[DD-RSH-CAM] silver thorium bromide Ag₂ThBr₆ (P3̄1m): calculated energy gap = 5.36 eV